Calculated properties

We ran HSE06 on r2SCAN geometries on a Zn atom (bonded to 4 O; 2.28 Å from the defect) at an O vacancy holding two H (charge +2; as one H on metal and a hydroxyl; the missing O was bonded to 2 Ga and 1 Zn; nearest metals Ga at 1.7 Å, Ga at 1.9 Å, Zn at 2.3 Å, Zn at 2.7 Å and Ga at 3.4 Å) in amorphous oxide of Ga and Zn in the atomic ratio 1:1 (remark: such values missed their lab check; a learned potential made the glass) and found that its quadrupole coupling C_Q of ⁶⁷Zn is 30.4 MHz.
We ran HSE06 on r2SCAN geometries on a Zn atom (bonded to 4 O; 3.24 Å from the defect) at an O vacancy holding one H (charge +1; as H on metal; the missing O was bonded to 4 Zn; nearest metals Zn at 1.9 Å, Zn at 2.0 Å, Zn at 2.0 Å, Zn at 2.6 Å and In at 3.0 Å) in amorphous oxide of In and Zn in the atomic ratio 1:5 (remark: such values missed their lab check; a learned potential made the glass; the sign means little, as η is near 1) and found that its quadrupole coupling C_Q of ⁶⁷Zn is -16.3 MHz.
When a Zn atom (bonded to 4 O; 3.86 Å from the defect) at an O vacancy holding one H (charge -1; as H on metal; the missing O was bonded to 2 Ga and 1 Zn; nearest metals Zn at 1.8 Å, Ga at 1.9 Å, Ga at 2.1 Å, Zn at 2.7 Å and Ga at 3.4 Å) in amorphous Ga-Zn oxide (Ga:Zn = 1:2) is calculated with LAK on r2SCAN geometries (remark: such values missed their lab check; a learned potential made the glass; metals trap two of the electrons, and in HSE06 such forms are almost never as stable as charge +1), the quadrupole coupling C_Q of ⁶⁷Zn is 18.5 MHz.
We ran HSE06 on r2SCAN geometries on a Zn atom (bonded to 3 O; to 4 O without the defect; 1.70 Å from the defect) at an O vacancy (charge 0; the missing O was bonded to 2 In and 2 Zn; nearest metals Zn at 1.7 Å, In at 1.8 Å, In at 2.1 Å, Zn at 2.3 Å and Zn at 3.0 Å) in amorphous In-Zn oxide (In:Zn = 1:1) (remark: such values missed their lab check; a learned potential made the glass; the sign means little, as η is near 1) and found that its quadrupole coupling C_Q of ⁶⁷Zn is -18.2 MHz.
When a Zn atom (bonded to 4 O; 2.44 Å from the defect) at interstitial H (charge -1; as H on metal; nearest metals Zn at 1.7 Å, Zn at 1.8 Å, Zn at 2.4 Å, Zn at 3.0 Å and Zn at 3.3 Å) in amorphous In-Zn oxide (In:Zn = 1:3) is calculated with r²SCAN (remark: such values missed their lab check; a learned potential made the glass; it may ionize in a larger cell; usually not the lowest form at this charge), the quadrupole coupling C_Q of ⁶⁷Zn is 16.0 MHz and the field-gradient asymmetry η is 0.18.
We ran r²SCAN on a Zn atom (bonded to 4 O; to 5 O without the defect; 3.51 Å from the defect) at an O vacancy with one H 4.2 Å away (charge -1; as H on metal; the missing O was bonded to 1 Ga and 3 Zn; the metals nearest to the vacant site are Zn at 1.4 Å, Zn at 1.4 Å, Zn at 1.6 Å, Zn at 3.4 Å and Zn at 3.4 Å) in amorphous In-Ga-Zn oxide (In:Ga:Zn = 1:3:6) (remark: such values missed their lab check; a learned potential made the glass; metals trap two of the electrons, and in HSE06 such forms are almost never as stable as charge +1) and found that its quadrupole coupling C_Q of ⁶⁷Zn is -26.4 MHz and its field-gradient asymmetry η is 0.70.
We ran HSE06 on r2SCAN geometries on a Zn atom (bonded to 4 O at 1.95 to 2.03 Å) (the higher in coupling of 2 such) in amorphous oxide of In and Zn in the atomic ratio 1:2 (defect-free quenched configuration #3) (remark: such values missed their lab check; a learned potential made the glass) and found that its quadrupole coupling C_Q of ⁶⁷Zn is 17.4 MHz.
We ran HSE06 on r2SCAN geometries on a Zn atom (bonded to 4 O at 1.91 to 2.07 Å) in amorphous Ga-Zn oxide (Ga:Zn = 2:1) (defect-free, quenched sample 8) (remark: such values missed their lab check; a learned potential made the glass) and found that its quadrupole coupling C_Q of ⁶⁷Zn is -15.0 MHz.